{"compound": "BiNaK2", "space_group": "#194", "method": "BEEF-vdW", "remark": "without LO-TO splitting", "highest-frequency Γ mode without LO–TO splitting [cm-1]": 170}
{"compound": "SrCs2F4", "space_group": "#139", "method": "SevenNet-l3i5 (machine-learned potential)", "remark": "without LO-TO splitting", "highest-frequency Γ mode without LO–TO splitting [cm-1]": 330}
{"compound": "Zn3Pt2Nd", "space_group": "#191", "method": "PET-OMat-S (machine-learned potential)", "remark": "without LO-TO splitting", "highest-frequency Γ mode without LO–TO splitting [cm-1]": 225}
{"compound": "ZrCuGe", "space_group": "P4/nmm", "method": "MACE-MPA-0 (machine-learned potential)", "remark": "without LO-TO splitting", "highest-frequency Γ mode without LO–TO splitting [cm-1]": 219}
{"compound": "Zn3BeSSe3", "space_group": "#8", "method": "PET-OMat-S (machine-learned potential)", "remark": "without LO-TO splitting", "highest-frequency Γ mode without LO–TO splitting [cm-1]": 473}
{"compound": "Zn4BeS3Se2", "space_group": "#119", "method": "PET-MAD-S 1.6 (machine-learned potential)", "remark": "without LO-TO splitting", "highest-frequency Γ mode without LO–TO splitting [cm-1]": 534}
{"compound": "CdZn5GeO8", "space_group": "#71", "method": "MACE-MPA-0 (machine-learned potential)", "remark": "without LO-TO splitting", "highest-frequency Γ mode without LO–TO splitting [cm-1]": 557}
{"compound": "CuPt5", "space_group": "#38", "method": "SevenNet-l3i5 (machine-learned potential)", "remark": "without LO-TO splitting", "highest-frequency Γ mode without LO–TO splitting [cm-1]": 160}
{"compound": "Sc5Ag4Li", "space_group": "P4/mmm", "method": "MACE-MPA-0 (machine-learned potential)", "remark": "without LO-TO splitting", "highest-frequency Γ mode without LO–TO splitting [cm-1]": 321}
{"compound": "NiFe2Zr3", "space_group": "#139", "method": "SevenNet-l3i5 (machine-learned potential)", "remark": "without LO-TO splitting", "highest-frequency Γ mode without LO–TO splitting [cm-1]": 224}
{"compound": "Lu4PAsSb2", "space_group": "P2/m", "method": "PET-OMAD-S (machine-learned potential)", "remark": "without LO-TO splitting", "highest-frequency Γ mode without LO–TO splitting [cm-1]": 237}
{"compound": "Mo2S2SeTe", "space_group": "#156", "system": "-3% (0001) biaxial strain", "method": "MACE-MPA-0+D3(BJ) (machine-learned potential)", "remark": "without LO-TO splitting", "highest-frequency Γ mode without LO–TO splitting [cm-1]": 439}
{"compound": "CoNbTaTi", "space_group": "#216", "method": "HSE06", "remark": "doubtful: a missing or small moment may come from starting with too little spin, or none; without LO-TO splitting", "highest-frequency Γ mode without LO–TO splitting [cm-1]": 255}
{"compound": "C8H9NSe", "space_group": "#2", "system": "under 1.5 GPa", "method": "HSE06+D3(BJ)", "remark": "without LO-TO splitting", "highest-frequency Γ mode without LO–TO splitting [cm-1]": 3277}
{"compound": "Sn3As4", "space_group": "#215", "method": "LDA", "remark": "without LO-TO splitting", "highest-frequency Γ mode without LO–TO splitting [cm-1]": 228}
{"compound": "RhLiCs2F6", "space_group": "#225", "method": "SG4", "remark": "without LO-TO splitting", "highest-frequency Γ mode without LO–TO splitting [cm-1]": 482}
{"compound": "NiV8", "space_group": "#139", "method": "MACE-MPA-0 (machine-learned potential)", "remark": "without LO-TO splitting", "highest-frequency Γ mode without LO–TO splitting [cm-1]": 245}
{"compound": "Ti2Nb4Ni9", "space_group": "C2/m", "method": "MACE-MPA-0 (machine-learned potential)", "remark": "without LO-TO splitting", "highest-frequency Γ mode without LO–TO splitting [cm-1]": 236}
{"compound": "Pt2Co7Y3", "space_group": "#166", "method": "r²SCAN", "remark": "without LO-TO splitting", "highest-frequency Γ mode without LO–TO splitting [cm-1]": 260}
{"compound": "AgPdSrAsSb", "space_group": "#129", "method": "MACE-MPA-0 (machine-learned potential)", "remark": "without LO-TO splitting", "highest-frequency Γ mode without LO–TO splitting [cm-1]": 155}
{"compound": "SnCuAu2", "space_group": "#225", "system": "under 4 GPa", "method": "PBEsol", "remark": "without LO-TO splitting", "highest-frequency Γ mode without LO–TO splitting [cm-1]": 140}
{"compound": "Ru2Ta2SiGe", "space_group": "#6", "method": "MACE-MPA-0 (machine-learned potential)", "remark": "without LO-TO splitting", "highest-frequency Γ mode without LO–TO splitting [cm-1]": 306}
{"compound": "BiPb2I", "space_group": "#166", "method": "MACE-MPA-0 (machine-learned potential)", "remark": "without LO-TO splitting", "highest-frequency Γ mode without LO–TO splitting [cm-1]": 76}
{"compound": "HgGe3C2", "space_group": "#156", "method": "PET-MAD-S 1.6 (machine-learned potential)", "remark": "without LO-TO splitting", "highest-frequency Γ mode without LO–TO splitting [cm-1]": 671}